GGA-PBEsol predicts that substitutional Ru on the Si sublattice at the Σ5 (310)/[001] STGB in fluorite CoSi2 (Γ = 1/0.89 atoms/nm²) (remark: not checked against measurements; the solute relaxes over 1 Å off that site) has a segregation energy from a substitutional site in bulk CoSi2 (negative if bound) (most stable site) of -1.19 eV.

RPBE predicts that Cu substituting for Co at the coincidence interface of Si-terminated CoSi2(111) with Si-terminated 3C-SiC(111) (one solute atom per 1.10 nm², matched at 9:13 surface cells, rotated by 13.9°, SiC strained by 1.5% and 1.5%) (remark: not checked against measurements; an idealized interface, with no sites tried inside the SiC) has a segregation energy from a substitutional site in bulk CoSi2 (negative if bound) (most stable site) of -0.31 eV.